Relaxed structures from a DFT study of an O vacancy near the interface of amorphous Al2O3 on monolayer WSe2

They can include metastable forms and reference structures, such as a clean host or a free molecule. Learned potentials proposed many of the starting structures, and made any amorphous part.

A periodic cell (Al128H16O199Se64W32), relaxed in HSE06+D3(BJ):
439
Lattice="13.1978 11.4296 0 -13.1978 11.4296 0 0 0 19.3007" pbc="T T T"
Se 0.658 0.88 1.644
Se 2.294 3.734 1.614
Se -5.931 6.583 1.604
Se 0.635 6.595 1.628
Se 3.955 6.576 1.58
Se 7.268 6.584 1.601
Se -10.904 9.459 1.59
Se -7.593 9.461 1.577
Se -4.285 9.463 1.605
Se -1.003 9.47 1.619
Se 2.295 9.459 1.588
Se 5.606 9.462 1.578
Se 8.916 9.465 1.61
Se -9.247 12.318 1.601
Se -5.934 12.327 1.609
Se -2.64 12.328 1.644
Se 0.665 12.308 1.646
Se 3.953 12.32 1.604
Se 7.266 12.327 1.617
Se -7.589 15.162 1.615
Se 2.297 15.164 1.618
Se 5.609 15.161 1.62
Se 0.639 18.026 1.632
Se 3.955 18.005 1.584
Se -1.002 20.902 1.625
Se -4.296 3.752 1.66
Se -1.014 3.775 1.692
Se -2.646 6.615 1.658
Se 10.558 12.33 1.653
Se -4.295 15.184 1.653
Se -1.007 15.204 1.683
Se -2.643 18.048 1.661
W -9.243 8.491 3.222
W -5.952 8.501 3.236
W 3.954 8.49 3.219
W 7.247 8.5 3.237
W -7.594 11.364 3.247
W -2.656 2.798 3.318
W 0.662 2.795 3.296
W 2.312 5.641 3.256
W 5.605 5.646 3.254
W -4.3 5.657 3.299
W -1.003 5.668 3.318
W -2.647 8.52 3.285
W 0.655 8.514 3.26
W -10.88 11.356 3.262
W -4.303 11.361 3.271
W -0.99 11.362 3.288
W 2.321 11.354 3.263
W 5.604 11.363 3.25
W 8.896 11.36 3.28
W 12.21 11.363 3.295
W -9.248 14.218 3.266
W -5.946 14.219 3.283
W -2.654 14.227 3.308
W 0.664 14.224 3.296
W 3.949 14.218 3.271
W 7.251 14.219 3.291
W -4.299 17.086 3.295
W -1.001 17.095 3.316
W 2.314 17.07 3.261
W 5.604 17.076 3.258
W 0.656 19.943 3.263
W -2.645 19.95 3.289
Se 0.681 0.882 4.924
Se 2.317 3.75 4.934
Se -5.964 6.619 4.918
Se 0.681 6.613 4.916
Se 3.96 6.601 4.895
Se 7.235 6.615 4.915
Se -10.864 9.437 4.89
Se -7.612 9.448 4.877
Se -4.327 9.447 4.902
Se 2.332 9.434 4.889
Se 5.584 9.444 4.876
Se 8.87 9.443 4.906
Se -0.985 9.462 4.931
Se -9.232 12.31 4.914
Se -5.957 12.306 4.921
Se -2.656 12.304 4.936
Se 0.678 12.308 4.92
Se 3.965 12.308 4.918
Se 7.239 12.305 4.928
Se 10.543 12.303 4.947
Se -7.603 15.177 4.922
Se 2.316 15.179 4.939
Se 5.593 15.178 4.928
Se 0.681 18.04 4.918
Se 3.96 18.032 4.898
Se -0.983 20.89 4.936
Se -4.313 3.749 4.96
Se -0.989 3.75 4.964
Se -2.657 6.63 4.955
Se -4.311 15.176 4.954
Se -0.99 15.175 4.959
Se -2.656 18.055 4.954
H 1.444 7.367 7.089
H -11.467 11.135 7.109
H 1.716 11.125 7.087
H 1.372 18.887 7.057
H -3.666 6.25 7.449
H -3.649 17.665 7.443
H 7.43 8.557 7.718
O -0.85 12.038 7.685
O 12.356 12.038 7.718
H -5.762 8.495 7.761
O -6.235 9.338 7.806
O 6.947 9.391 7.798
O -3.479 10.282 7.766
O 9.704 10.278 7.773
O -11.706 10.542 7.825
O 1.483 10.54 7.812
O -3.758 5.436 7.941
O 1.4 13.682 7.926
O 1.393 2.274 7.999
O 1.351 7.522 8.039
Al -2.565 11.841 8.048
Al 10.632 11.839 8.033
O -3.741 16.869 7.964
O 1.311 19.036 8.011
O 6.864 6.111 8.146
O 4.209 18.935 8.118
O -6.347 6.115 8.153
O 4.214 7.501 8.156
O -4.092 12.575 8.212
O 9.11 12.569 8.226
O -6.584 11.863 8.292
O -6.124 14.822 8.336
O 7.05 14.821 8.314
O -1.546 3.251 8.367
O -1.191 6.03 8.353
O -1.048 8.976 8.357
Al -5.161 10.885 8.368
Al 8.032 10.899 8.387
O 6.639 11.931 8.356
O -8.909 13.376 8.415
O 4.278 13.376 8.398
O -1.53 14.689 8.36
O -1.175 17.453 8.362
O -1.069 20.408 8.352
Al -0.235 2.196 8.516
Al -7.888 8.935 8.494
Al 5.307 8.94 8.511
Al -0.226 13.619 8.463
O 4.368 16.168 8.541
O 4.365 4.734 8.584
O -8.975 10.308 8.61
O 4.235 10.327 8.595
Al -0.192 10.577 8.586
Al -0.183 21.987 8.58
Al -0.326 7.392 8.745
Al -7.823 14.741 8.719
Al 5.359 14.738 8.707
Al -2.293 4.753 8.83
Al -5.27 4.952 8.817
Al -5.254 16.392 8.834
Al -0.342 18.831 8.759
Al 5.366 6.298 8.9
Al -2.277 16.183 8.855
Al 5.35 17.738 8.902
Al -8.138 11.848 8.979
Al 5.057 11.864 8.987
Al 2.744 7.31 9.125
Al -2.619 9.457 9.059
Al 10.563 9.454 9.058
Al -10.569 13.472 9.122
Al 2.607 13.458 9.083
Al -4.921 13.774 9.109
Al 8.227 13.752 9.093
Al 2.723 18.764 9.052
Al 2.453 10.305 9.348
Al -10.743 10.295 9.371
O -3.911 3.696 9.525
O -1.838 11.04 9.64
O 11.347 11.026 9.649
O -3.869 15.135 9.555
O -7.29 8.007 9.827
O 5.953 8.044 9.834
O -3.434 8.206 9.872
O 2.295 17.293 9.891
O -3.397 19.657 9.946
O 0.73 10.104 10.018
O -10.488 11.918 10.027
O 2.711 11.922 10.018
O 0.723 21.508 10.021
O 2.382 5.886 10.081
O -4.821 10.467 10.096
O 8.367 10.47 10.118
O 2.898 8.722 10.202
O -0.045 13.17 10.231
Al 3.583 16.051 10.202
O 2.878 20.111 10.211
O -0.089 1.758 10.301
Al 3.671 4.602 10.314
O 2.465 14.624 10.439
O 2.492 3.189 10.504
O 0.13 7.427 10.483
O -7.892 14.8 10.534
O 5.283 14.802 10.528
O 0.083 18.858 10.509
O -2.582 5.492 10.647
O 4.992 5.923 10.646
O -5.447 13.13 10.622
O -5.616 5.006 10.663
O -8.087 12.043 10.722
O 5.097 12.069 10.729
O 7.755 13.167 10.656
O -5.576 16.448 10.673
O -2.555 16.943 10.689
O 4.903 17.335 10.654
Al -4.674 8.952 11.114
Al -1.239 12.148 11.146
Al 11.933 12.091 11.106
Al -3.985 4.413 11.226
O 0.035 4.441 11.244
Al 0.967 5.981 11.211
Al 8.513 8.953 11.154
Al 0.992 17.408 11.151
Al -2.528 7.26 11.263
Al -3.958 15.866 11.26
O 0.049 15.883 11.284
Al -2.497 18.696 11.338
Al -0.013 9.211 11.364
Al -4.625 11.69 11.437
Al -0.014 20.657 11.405
Al 0.925 2.816 11.535
Al -7.454 7.649 11.502
Al 5.745 7.628 11.497
Al 8.549 11.696 11.453
Al -7.024 13.209 11.533
Al 6.154 13.238 11.534
Al 0.886 14.221 11.513
Al -7.13 16.15 11.613
Al 6.006 16.165 11.582
O -1.742 8.861 11.681
Al -9.659 12.042 11.667
Al 3.523 12.056 11.663
O -2.95 12.344 11.656
O 10.253 12.339 11.671
O -1.724 20.309 11.811
O -4.14 7.439 11.957
Al 3.023 8.753 11.98
O -6.301 8.912 12.011
O 6.878 8.921 12.043
O -4.116 18.892 12.026
Al 2.996 20.109 11.999
O -2.764 3.45 12.144
Al -1.504 4.738 12.139
O -0.565 10.825 12.236
O -2.76 14.892 12.179
Al -1.481 16.144 12.201
O -0.489 22.323 12.204
O -9.596 10.355 12.397
O 3.652 10.386 12.411
O 1.34 8.902 12.516
O -4.117 10.071 12.474
O 9.051 10.09 12.506
O -6.118 11.823 12.539
O 7.051 11.866 12.548
O 1.874 12.416 12.549
O -11.304 12.465 12.528
O 2 17.614 12.515
O -6.77 6.341 12.634
O 6.443 6.373 12.64
O -1.563 6.489 12.617
O 4.315 7.73 12.571
O -8.826 7.78 12.624
O -0.633 13.266 12.642
O -6.523 14.637 12.621
O 6.593 14.7 12.637
O 1.317 20.284 12.555
O 1.698 6.198 12.728
O -1.537 17.893 12.693
O -0.557 1.916 12.807
O -8.887 13.297 12.784
O 4.296 13.316 12.804
O 4.672 4.688 12.893
O 4.512 16.179 13.017
O -4.466 5.085 13.11
Al -5.107 6.726 13.144
Al -2.361 9.997 13.053
O 1.784 14.867 13.073
O -4.467 16.519 13.135
O 1.625 3.464 13.221
Al 10.757 9.952 13.153
Al -2.601 13.331 13.229
Al 10.523 13.335 13.209
Al -5.118 18.157 13.182
Al 0.403 0.423 13.472
Al 0.32 11.919 13.468
Al -5.829 9.643 13.59
Al 7.319 9.618 13.639
Al 4.894 6.326 13.701
Al 2.628 16.514 13.724
O -1.001 4.389 13.809
O -4.438 13.593 13.795
O 8.724 13.619 13.78
Al 4.991 17.879 13.794
Al -10.471 13.406 13.904
Al 2.731 13.381 13.892
Al -7.992 14.616 13.856
Al 5.185 14.627 13.903
Al -5.237 15.153 13.881
Al 7.927 15.181 13.862
O -0.979 15.705 13.852
O -2.377 11.499 14.038
Al 2.061 5.179 14.075
Al -9.238 10.363 14.123
Al 3.957 10.393 14.143
O 10.811 11.496 14.06
Al -5.681 12.407 14.121
Al 7.497 12.415 14.133
Al 0.043 3.05 14.189
Al -1.391 7.066 14.249
O -5.305 8.015 14.332
Al 1.196 8.957 14.254
Al -1.406 18.479 14.325
Al 1.197 20.343 14.3
O 7.868 8.015 14.375
O -2.216 8.686 14.351
Al 0.482 14.964 14.389
O -2.258 20.088 14.435
O -7.602 9.943 14.589
O 5.586 9.961 14.621
O 0.507 10.528 14.688
O 0.494 21.91 14.697
O 3.481 6.074 14.765
O -10.297 9.071 14.826
O 2.894 9.098 14.814
O -5.257 10.852 14.778
O 7.927 10.862 14.786
O -6.636 15.678 14.833
O 6.556 15.722 14.845
O 3.573 17.6 14.83
O 0.983 1.686 14.874
O -2.135 2.35 14.893
O 0.219 7.632 14.896
O -9.852 11.86 14.852
O 3.336 11.89 14.871
O -7.049 13.194 14.901
O 6.141 13.228 14.92
O 0.939 13.271 14.855
O -9.502 14.586 14.913
O -2.186 13.728 14.989
O 3.664 14.623 14.95
O 0.203 19.044 14.953
O 1.418 16.312 15.05
Al -2.002 4.127 15.296
Al -1.981 15.471 15.343
O 5.787 6.84 15.396
O -7.344 6.932 15.437
O -2.118 5.984 15.459
O -2.103 17.356 15.506
Al -2.552 12.058 15.723
Al 10.721 12.089 15.744
O -3.757 4.171 15.923
O -3.774 15.584 15.928
O -0.38 3.566 16.08
Al -5.625 7.631 16.07
Al 7.532 7.606 16.094
Al -2.618 8.925 16.097
Al -2.635 20.349 16.182
Al 4.332 6.363 16.271
O -0.372 15.016 16.258
Al 4.415 17.842 16.335
Al 0.932 4.783 16.411
Al -7.402 10.143 16.362
Al 5.786 10.154 16.4
O -4.217 12.613 16.419
O 9.032 12.644 16.382
O -3.79 7.709 16.518
O -3.255 10.456 16.519
Al 0.204 10.527 16.509
Al -4.943 10.901 16.527
Al 8.276 10.932 16.522
O -0.946 11.9 16.526
Al -6.624 16.12 16.514
Al 6.643 16.123 16.54
Al 0.237 22.016 16.53
Al 3.581 3.407 16.645
Al -10.146 8.934 16.643
Al 3.044 8.946 16.628
O 9.955 10.477 16.555
Al -9.947 11.906 16.621
Al 3.216 11.946 16.638
O 12.322 11.996 16.554
Al 0.259 13.239 16.64
O -3.805 19.114 16.559
Al 0.48 1.906 16.718
Al -3.535 5.946 16.674
Al 0.206 7.743 16.726
Al -7.108 13.182 16.666
Al 6.093 13.195 16.69
Al 3.642 14.911 16.709
Al 0.91 16.234 16.726
Al -3.563 17.338 16.68
O -6.005 9.207 16.804
O 7.166 9.194 16.818
Al 0.194 19.226 16.775
O -5.413 5.971 16.862
O -1.025 9.018 16.858
O -9.093 10.348 16.935
O 4.08 10.378 16.945
O -5.457 17.38 16.855
O -1.031 20.489 16.912
O 4.78 4.739 16.96
O 1.354 9.128 16.968
Al -4.242 14.238 17.015
Al 8.99 14.254 17.016
O 4.878 16.211 16.982
O 1.365 20.574 16.973
O 1.897 3.349 17.135
O -6.585 11.571 17.061
O 6.635 11.587 17.07
O -11.628 11.86 17.114
O 1.513 11.911 17.069
O -8.855 13.267 17.141
O 4.345 13.293 17.152
O -6.057 14.528 17.231
O 7.177 14.525 17.236
O 0.387 6.165 17.346
O 3.734 7.565 17.289
O 3.752 19.005 17.349
O 2.078 15.099 17.382
O 0.385 17.688 17.47
O -2.673 5.488 18.136
H -1.748 5.755 18.142
O -2.966 2.872 18.236
O -2.99 14.277 18.235
O -2.754 16.889 18.176
H -1.852 17.212 18.242
H -1.357 2.384 18.32
H -1.426 13.766 18.345
O -0.362 2.261 18.386
H -2.779 3.827 18.398
O -0.436 13.559 18.388
H -2.813 15.232 18.409
H -0.026 3.01 18.89
H -0.034 14.25 18.925
